{"formula": "amorphous InZnO_x (In/Zn = 1/5)", "case": "Zn atom (bonded to 4 O; 3.37 Å from the defect) at interstitial H (charge -1; as H on metal; nearest metals In at 1.8 Å, Zn at 1.8 Å, Zn at 2.8 Å, Zn at 2.9 Å and Zn at 3.0 Å)", "xc": "LAK on r2SCAN geometries", "remark": "such values missed their lab check; a learned potential made the glass; usually not the lowest form at this charge", "⁶⁷Zn NMR quadrupolar coupling parameter C_Q [MHz]": 25.0}
{"formula": "amorphous HfO2 with 6.7 OH per nm²", "case": "S atom (in a molecule with no bond to the surface; bonded to 2 C) of intact adsorbed thiophene, coverage 0.84 per nm²", "xc": "r2SCAN ΔSCF on r2SCAN+rVV10 geometries", "remark": "its lab check passed, but had no case like this; one small patch, and a learned potential made the glass", "S 2p3/2 BE (vs. E_vac of the adsorbate-free surface, one-point calibration to experiment) [eV]": 168.88}
{"formula": "clean (101) surface of anatase TiO2", "case": "reaction Ti(acnac)2* + Hacnac(g) → Ti(acnac)3* + H* (on O) (acnac = 4-iminopent-2-en-2-olate) at a top Ti atom (originally bonded to 5 O), 1.55 nm² supercell", "xc": "rev-vdW-DF2//r2SCAN+rVV10", "remark": "not checked against measurements; a state may be metastable; crowded by its periodic images", "ΔE of ligand uptake [eV]": -0.66}
{"formula": "amorphous GaZnO_x (Ga/Zn = 5/1)", "case": "O atom (bonded to 3 Ga; to 4 Ga without the defect; 3.06 Å from the defect) at interstitial H (charge -1; as a hydroxyl; nearest metals Ga at 2.3 Å, Ga at 2.5 Å, Ga at 2.6 Å, Zn at 2.7 Å and Ga at 2.9 Å)", "xc": "HSE06 on r2SCAN geometries", "remark": "such values missed their lab check; a learned potential made the glass; metals trap two of the electrons", "¹⁷O QCC (C_Q) [MHz]": -5.49}
{"formula": "amorphous indium gallium zinc oxide with an atomic ratio of In:Ga:Zn = 1:2:1", "case": "O atom (of a hydroxyl; neighbours In at 2.17 Å (which has 6 O), In at 2.21 Å (6 O), In at 2.63 Å (5 O); H at 0.972 Å; 0.97 Å from the defect) at an O vacancy with two H 2.2 and 4.7 Å away (charge +2; as one H on metal and a hydroxyl; the missing O was bonded to 2 In, 1 Ga and 1 Zn; the metals nearest to the vacant site are Zn at 2.0 Å, Ga at 2.1 Å, In at 2.5 Å, In at 2.9 Å and Ga at 3.2 Å)", "xc": "LAK ΔSCF on r2SCAN geometries", "remark": "a learned potential made the glass; without the cell's charged background, about 0.2 eV higher per unit of positive charge", "XPS chemical shift ΔEb of the O 1s level relative to its mean in the defect-free film [eV]": 1.58}
{"formula": "zinc-blende SiGe", "sg": "F-43m", "case": "interstitial Mn, an ordered alloy, charge +2, spin 5/2, about Td symmetry, nucleus: Mn with 4 Si at 2.51 to 2.52 Å and 6 Ge at 2.83 Å, part of the defect and with the most spin", "xc": "r2SCAN on HSE06 geometries", "atomic spin population (Voronoi partitioning) [electrons]": 3.983}
{"formula": "initially bare Ag(111), after adsorbing 1.2 Br per nm²", "case": "0.86 nm² cell", "xc": "r2SCAN+rVV10", "q_Ag from Bader analysis before modification, averaged over surface Ag that will bond to 1 added Br [e]": -0.02, "mean net atomic charge (Bader) after modification, surface Ag with 1 added Br neighbors [e]": 0.10, "average initial length of the Ag–Ag back bonds left unbroken by the modification, for surface Ag atoms that bond to 1 added Br [Å]": 2.881, "dbb(Ag–Ag), mean over intact back bonds, after modification, surface Ag bonded to 1 added Br [Å]": 2.902}
{"formula": "amorphous indium gallium zinc oxide with an atomic ratio of In:Ga:Zn = 2:1:3", "case": "In atom (bonded to 6 O; 3.37 Å from the defect) at interstitial H (charge -1; as a hydroxyl; nearest metals Zn at 2.3 Å, Zn at 2.4 Å, Ga at 2.7 Å, Zn at 2.9 Å and Ga at 3.0 Å)", "xc": "HSE06 on r2SCAN geometries", "remark": "such values missed their lab check, which had only other elements; a learned potential made the glass; it may ionize in a larger cell; metals trap two of the electrons, and in HSE06 such forms are almost never as stable as charge +1", "¹¹⁵In quadrupolar coupling constant C_Q [MHz]": -218}
{"formula": "initially bare Cu2O(111), after adsorbing 2.4 HBr per nm²", "case": "1.24 nm² cell", "xc": "r2SCAN+rVV10", "remark": "a rebuilt layer, which a real surface needn't reach", "ΔV_vac relative to the unmodified surface, referenced to the bulk-like potential in the slab interior [eV]": 0.38}
{"formula": "α-cristobalite SiO2(101) slab bearing 4.9 single silanols (≡Si-OH) per square nanometer of surface", "case": "band of the antisymmetric Mo-Cl stretch of Cl bonded to Mo (one mode per cell) at the reacting site after the step O-MoCl4* + AlMe3 → O-MoMeCl3* + AlMe2Cl (earlier: MoCl5 binds at O-H and loses Cl as HCl), 1.6 nm² surface cell", "xc": "r2SCAN+rVV10", "remark": "such values missed their lab check in r2SCAN+rVV10; the product may have lower forms; less sure, as it couples to atoms that were held", "harmonic vibrational frequency [cm^-1]": 376, "harmonic wavenumber after deuteration (H → D) [cm^-1]": 373}
{"formula": "the gas-phase abstraction AlH(CH3)2 + O → AlH(CH2)(CH3) + OH", "xc": "ωB97M-V//ωB97X-D3(BJ)", "remark": "this method missed its lab check on activation energies; the saddle lies below the separated products", "activation enthalpy ΔH‡ at 298 K for the triplet pathway from isolated reactants [kJ/mol]": -104.4}
{"formula": "NiSi2 (nickel disilicide)", "sg": "No. 225", "case": "K replacing Si, element-rich limits at μi = μi(pure element) or where a vacancy formation energy reaches zero, other compounds neglected", "xc": "optB86b-vdW on r2SCAN geometries", "remark": "not checked against measurements", "heat of solution of bulk potassium at the Ni-rich limit [eV]": 3.45, "heat of solution of bulk potassium at the Si-rich limit [eV]": 3.94}
{"formula": "Cu adatom on pseudomorphic 2 ML Co/Rh(111)", "xc": "r2SCAN+rVV10", "remark": "not checked against measurements; the search for paths was incomplete; a lower site may have been missed; the adatom is metastable, as it's lower once it enters or rearranges the surface; the added element's arrangement is assumed", "Ea for hopping along the fast-diffusion direction [eV]": 0.119, "Ea (exchange mechanism, adatom with surface atom) [eV]": 0.417}
{"formula": "freestanding (010)-oriented Hf0.5Zr0.5O2 thin film 2 cation layers thick, cut from the ferroelectric orthorhombic Pca2_1 phase", "case": "P along c, Hf and Zr in alternate planes, in-plane lattice optimized, areas as cut, no passivation", "xc": "LDA on r2SCAN+rVV10 geometries", "remark": "not checked against measurements; the film left that phase as it relaxed, and what it became depends on the search", "surface excess energy per unit area relative to the parent crystal, averaged over both sides [J/m2]": 0.974, "ΔE vs. bulk monoclinic (P21/c) [meV per cation]": 850.9}
{"formula": "Ga dangling bond back-bonded to three N atoms near the interface of SiO2 on the polar faces of Al0.25Ga0.75N", "case": "0.6 Å into the Al0.25Ga0.75N from interface 1, the metal face, (0001), of Al0.25Ga0.75N against SiO2, total charge 0, reaction: among the atoms of Ga-H + HCl, a step that breaks Ga-O, Ga-H and Cl-H and forms Al-Cl and H-H", "xc": "HSE06", "remark": "one path at one site in one model; an end point may not be fully relaxed; may include a change elsewhere in the stack; the path dips below its end; not checked against measurements", "energy of the final configuration relative to an isolated uncharged passivated centre and one HCl molecule in vacuum [eV]": -0.32}
{"formula": "clean TiN(100)", "case": "C atom (in CH3; bonded to 3 H, and to Ti of the surface; one of 2 alike) of the adsorbed product of the step InMe2* → InMe* + Me* (earlier: InMe3 dissociates at its bond to Me), at a coverage of 0.86/nm²", "xc": "PBEsol ΔSCF on r2SCAN+rVV10 geometries", "remark": "its lab check passed, but had no case like this; the program warned about the relaxation's electronic state; the product may have lower forms", "C 1s core-level binding energy relative to EF (calibrated against one experimental peak) [eV]": 283.10}